First-principles data

Crystal & Symmetry & System & Functional & Volume [Å^3/atom] \\
\hline
Sr$_3$Ca$_3$CoCu$_2$Al$_3$ & Cm & at p = 2 GPa & r²SCAN & 28.7 \\
ZnSb2 & Pna21 & - & PET-MAD-S 1.6 (machine-learned potential) & 31.2 \\